Simulation summary

Rb2MnFeF8 (space group P2_1/c, #14) was studied in PBE+U, where its largest spin moment on one atom equals 4.410 μB.